| Crystal | Symmetry | Theory | Electron effective mass mn* (density of states) [m_0] | Effective density of states at the conduction band edge at 300 K [per cm³] | Energy distance from the lowest conduction band to the next [eV] | mh [m_0] | mdh* [m_0] | Valence band effective density of states Nv at 300 K [per cm³] |
|---|---|---|---|---|---|---|---|---|
| trigonal SrGe4O9 | P321 | r2SCAN meta-GGA | 0.38 | 6e+18 | 1.66 | 7.1 | 21 | 2.3e+21 |